{"formula": "CoSi", "sg": "P2₁3, cubic", "case": "point defect Fᵢ, lowest-energy site, F coordinated by 2 Si and 2 Co", "xc": "r2SCAN", "Bader charge of F [e]": -0.96, "Bader volume of F [Å³]": 7.6}
{"formula": "the gas-phase dissociative ionization e⁻ + BHMe → BMe⁺ + H + 2 e⁻", "xc": "PBE0-D3(BJ)//ωB97X-D3(BJ)", "remark": "not checked against measurements", "thermochemical threshold energy at 0 K [eV]": 11.85}